formula, symmetry, theory, remark, result
Si3NbC4, Cmmm, DFT-r2SCAN, -, volume 9 Å³/atom
Sb4Bi3I3, C2/m, PET-OMat-S (machine-learned potential), -, volume 38 Å³/atom
Pd4AuCuSn2, Amm2, PET-OMat-S (machine-learned potential), -, formation energy -0.4 eV per atom
AgCrZrTe4, P2/m, DFT-PBEsol, doubtful, N(E) within ~0.2 eV of EF 0.217 states/eV per atom; degree of spin polarisation around EF 26.21 %